First-principles data

TiMoN in I41md / MS2 (remark: doubtful: it includes the strain energy of another functional's geometry) / formation energy: -0.85 eV per atom